F-terminated α-Al2O3(0001) (15.3 F/nm²), ligand transfer F* + GeCl4 → Cl* + GeFCl3, which hands Cl to a top Al atom (originally bonded to 3 O and 3 F), 1.37 nm² supercell by transition-state theory on rev-vdW-DF2//r2SCAN+rVV10 (remark: r2SCAN+rVV10 missed its lab check on barriers; a lower path may exist; a surface atom is also pulled from its site) → log10 of the rate of crossing the barrier in s⁻¹ (from the gas at 1 Torr, per free site, 150 °C) -34.9, log10 of the rate of crossing the barrier in s⁻¹ (from the gas at 1 Torr, per free site, 250 °C) -27.9, log10 of the rate of crossing the barrier in s⁻¹ (from the gas at 1 Torr, per free site, 350 °C) -23.1, log10 of the rate constant of crossing the barrier in s⁻¹ (from the adsorbed state, 150 °C) -26.3, log10 of the rate constant of crossing the barrier in s⁻¹ (from the adsorbed state, 250 °C) -18.9, log10 of the rate constant of crossing the barrier in s⁻¹ (from the adsorbed state, 350 °C) -13.8
hydroxylated ZrO2 (monoclinic) (-111), 4.5 bridging OH/nm^2, reaction O-Hf(C5H5)(NMe2)2* + H2O → O-Hf(C5H5)(NMe2)(OH)* + HNMe2 (co-reactant's ligand exchange; following O-H* + HfCp(NMe2)3 → O-Hf(C5H5)(NMe2)2* + HNMe2; the grafted Hf is bonded to two O of the surface), 1.33 nm² supercell by transition-state theory on HSE06-D3(BJ)//r2SCAN+rVV10 (remark: r2SCAN+rVV10 missed its lab check on barriers; a higher saddle may lie on the way; the barrier may be largely the molecule's release from another site) → log10 of the rate of crossing the barrier in s⁻¹ (from the gas at 1 Torr, per free site, 300 °C) 3.3, log10 of the rate of crossing the barrier in s⁻¹ (from the gas at 1 Torr, per free site, 400 °C) 3.0, log10 of the rate constant of crossing the barrier in s⁻¹ (from the adsorbed state, 100 °C) 0.0, log10 of the rate constant of crossing the barrier in s⁻¹ (from the adsorbed state, 200 °C) 2.6, log10 of the rate constant of crossing the barrier in s⁻¹ (from the adsorbed state, 300 °C) 4.4, log10 of the rate constant of crossing the barrier in s⁻¹ (from the adsorbed state, 400 °C) 5.6
clean Ge(001)-2x1, Si top layer, reaction Si2H6(g) → Si2H5* + H* (dissociative adsorption) at the two atoms of one dimer (bare Si and bare Si), 2.56 nm² supercell by transition-state theory on RPBE//r2SCAN+rVV10 (remark: r2SCAN+rVV10 missed its lab check on barriers) → log10 of the rate of crossing the barrier in s⁻¹ (from the gas at 1 Torr, per free site, 300 °C) -2.4, log10 of the rate of crossing the barrier in s⁻¹ (from the gas at 1 Torr, per free site, 400 °C) -1.8, log10 of the rate of crossing the barrier in s⁻¹ (from the gas at 1 Torr, per free site, 500 °C) -1.4
Cl/Si(001)-(2×1), Cl-covered everywhere but the reaction site, reaction SiH3CH3(g) → SiH2CH3* + H* (dissociative adsorption) at the two atoms of one dimer (bare Si and bare Si), 2.36 nm² supercell by transition-state theory on RPBE//r2SCAN+rVV10 (remark: r2SCAN+rVV10 missed its lab check on barriers) → log10 of the rate of crossing the barrier in s⁻¹ (from the gas at 1 Torr, per free site, 400 °C) -0.2, log10 of the rate of crossing the barrier in s⁻¹ (from the gas at 1 Torr, per free site, 600 °C) 0.3, log10 of the rate of crossing the barrier in s⁻¹ (from the gas at 1 Torr, per free site, 800 °C) 0.7, log10 of the rate of crossing the barrier in s⁻¹ (from the gas at 1 Torr, per free site, 1000 °C) 0.9
otherwise H-covered 4H-SiC(0001) with bilayer steps, reaction NH3(g) → NH2* + H* (dissociative adsorption) at two neighbouring atoms of a step's edge (bare C and bare C), 2.62 nm² cell by transition-state theory on HSE06-D3(BJ)//r2SCAN+rVV10 (remark: r2SCAN+rVV10 missed its lab check on barriers; a spin crossing wasn't calculated) → log10 of the rate of crossing the barrier in s⁻¹ (from the gas at 1 Torr, per free site, 1600 °C) 4.6
amorphous SiO2 with 4.1 F per nm², etch step (*O)SiF3 + COF2(g) → *OCOF + SiF4(g) (COF2 breaking the last Si-O back bond; once the site has reacted with 1 HF), at the Si that starts bonded to F at 1.56, F at 1.57, F at 1.57 and O at 1.61 Å, whose 1.61 Å bond breaks, 1.45 nm² cell by transition-state theory on RPBE//r2SCAN+rVV10 (remark: r2SCAN+rVV10 missed its lab check on barriers; one patch of a glass that a learned potential made; one site of one small amorphous model; the surface is metastable, as it has a lower form) → log10 of the rate of crossing the barrier in s⁻¹ (from the gas at 1 Torr, per free site, 25 °C) -34.8, log10 of the rate of crossing the barrier in s⁻¹ (from the gas at 1 Torr, per free site, 250 °C) -19.8, log10 of the rate of crossing the barrier in s⁻¹ (from the gas at 1 Torr, per free site, 600 °C) -11.7
clean surface of amorphous HfO2, etch step NF3(g) → 2 F (each on 1 Hf) + NF (on 1 O) (NF3 breaking its N-F bond), 1.19 nm² supercell by transition-state theory on r2SCAN+rVV10 (remark: not checked against measurements; one patch of a glass that a learned potential made) → log10 of the rate of crossing the barrier in s⁻¹ (from the gas at 1 Torr, per free site, 600 °C) 4.6
hydroxylated cubic bixbyite In2O3(111) with 3.4 bridging OH groups per nm², reaction O-ZnEt* + H2O → O-Zn(OH)* + C2H6 (co-reactant's ligand exchange; following O-H* + ZnEt2 → O-ZnEt* + C2H6; the grafted Zn is bonded to one O and one OH of the surface), 1.78 nm² supercell by transition-state theory on r2SCAN+rVV10 (remark: this method missed its lab check on barriers) → log10 of the rate of crossing the barrier in s⁻¹ (from the gas at 1 Torr, per free site, 200 °C) 0.5, log10 of the rate of crossing the barrier in s⁻¹ (from the gas at 1 Torr, per free site, 300 °C) 0.7, log10 of the rate of crossing the barrier in s⁻¹ (from the gas at 1 Torr, per free site, 400 °C) 0.9, log10 of the rate constant of crossing the barrier in s⁻¹ (from the adsorbed state, 100 °C) -2.1, log10 of the rate constant of crossing the barrier in s⁻¹ (from the adsorbed state, 200 °C) 1.0, log10 of the rate constant of crossing the barrier in s⁻¹ (from the adsorbed state, 300 °C) 3.1
bare Ge(100)-p(2×2) buckled-dimer surface, etch step NF3(g) → F (on 1 Ge) + NF2 (on 1 Ge) (NF3 breaking its N-F bond), 1.28 nm² supercell by transition-state theory on HSE06-D3(BJ)//r2SCAN+rVV10 (remark: not checked against measurements) → log10 of the rate of crossing the barrier in s⁻¹ (from the gas at 1 Torr, per free site, 25 °C) -1.1, log10 of the rate of crossing the barrier in s⁻¹ (from the gas at 1 Torr, per free site, 250 °C) 0.6, log10 of the rate of crossing the barrier in s⁻¹ (from the gas at 1 Torr, per free site, 600 °C) 1.7, log10 of the rate constant of crossing the barrier in s⁻¹ (from the adsorbed state, 25 °C) 6.8, log10 of the rate constant of crossing the barrier in s⁻¹ (from the adsorbed state, 250 °C) 9.4
β-Si3N4(0001) with 6.0 NH2 and 6.0 NH per nm², etch step (*N)2(*NH)Si(NH2) + H2O(g) → (*N)(*NH)Si(NH2)(OH) + *NH (H2O breaking the Si-N back bond (to *N)), 1.50 nm² cell by transition-state theory on r2SCAN+rVV10 (remark: this method missed its lab check on barriers; the saddle may be that of another motion) → log10 of the rate of crossing the barrier in s⁻¹ (from the gas at 1 Torr, per free site, 25 °C) -29.4, log10 of the rate of crossing the barrier in s⁻¹ (from the gas at 1 Torr, per free site, 250 °C) -16.3, log10 of the rate of crossing the barrier in s⁻¹ (from the gas at 1 Torr, per free site, 600 °C) -9.3, log10 of the rate constant of crossing the barrier in s⁻¹ (from the adsorbed state, 25 °C) -26.0, log10 of the rate constant of crossing the barrier in s⁻¹ (from the adsorbed state, 250 °C) -10.0, log10 of the rate constant of crossing the barrier in s⁻¹ (from the adsorbed state, 600 °C) -1.6
H-covered GaN(0001), reaction GaCH3(g) + H* → GaH(CH3)* (insertion in a surface bond) at a surface Ga atom, H on three top atoms in four, 1.05 nm² cell by transition-state theory on RPBE//r2SCAN+rVV10 (remark: not checked against measurements) → log10 of the rate of crossing the barrier in s⁻¹ (from the gas at 1 Torr, per free site, 700 °C) 2.1, log10 of the rate of crossing the barrier in s⁻¹ (from the gas at 1 Torr, per free site, 900 °C) 2.1, log10 of the rate of crossing the barrier in s⁻¹ (from the gas at 1 Torr, per free site, 1100 °C) 2.2, log10 of the rate constant of crossing the barrier in s⁻¹ (from the adsorbed state, 700 °C) 5.9, log10 of the rate constant of crossing the barrier in s⁻¹ (from the adsorbed state, 900 °C) 7.1, log10 of the rate constant of crossing the barrier in s⁻¹ (from the adsorbed state, 1100 °C) 8.0
YF3(010), ligand transfer F* + SiHCl(CH3)2 → Cl* + SiHF(CH3)2, which hands Cl to a top Y atom (originally bonded to 8 F), 1.66 nm² supercell by transition-state theory on HSE06-D3(BJ)//r2SCAN+rVV10 (remark: r2SCAN+rVV10 missed its lab check on barriers) → log10 of the rate of crossing the barrier in s⁻¹ (from the gas at 1 Torr, per free site, 150 °C) -2.1, log10 of the rate of crossing the barrier in s⁻¹ (from the gas at 1 Torr, per free site, 250 °C) -1.6, log10 of the rate of crossing the barrier in s⁻¹ (from the gas at 1 Torr, per free site, 350 °C) -1.3, log10 of the rate constant of crossing the barrier in s⁻¹ (from the adsorbed state, 150 °C) 2.9, log10 of the rate constant of crossing the barrier in s⁻¹ (from the adsorbed state, 250 °C) 4.7, log10 of the rate constant of crossing the barrier in s⁻¹ (from the adsorbed state, 350 °C) 5.8
wurtzite ZnO(0001) with a bridging hydroxyl coverage of 5.6 OH/nm², reaction O-GaMe2* + H2O → O-GaMe(OH)* + CH4 (co-reactant's ligand exchange; following O-H* + GaMe3 → O-GaMe2* + CH4; the grafted Ga is bonded to one O and one OH of the surface), 1.08 nm² supercell by transition-state theory on r2SCAN+rVV10 (remark: this method missed its lab check on barriers; the barrier may be largely the molecule's release from another site; the polar slab has an unscreened field) → log10 of the rate of crossing the barrier in s⁻¹ (from the gas at 1 Torr, per free site, 300 °C) 1.8, log10 of the rate of crossing the barrier in s⁻¹ (from the gas at 1 Torr, per free site, 400 °C) 1.8, log10 of the rate constant of crossing the barrier in s⁻¹ (from the adsorbed state, 100 °C) -2.4, log10 of the rate constant of crossing the barrier in s⁻¹ (from the adsorbed state, 200 °C) 0.8, log10 of the rate constant of crossing the barrier in s⁻¹ (from the adsorbed state, 300 °C) 3.0, log10 of the rate constant of crossing the barrier in s⁻¹ (from the adsorbed state, 400 °C) 4.5